First-principles data

Pd2PtP (space group Pnma) by r²SCAN -> interband ε_2 at 3 eV 13, interband ε_2 at 5 eV 6.9
La1 P2 Pt2 (space group I4/mmm) by r²SCAN -> density of states at the Fermi level with spin-orbit coupling 0.17 per eV per atom, cohesive energy including spin-orbit coupling 5.31 eV atom⁻¹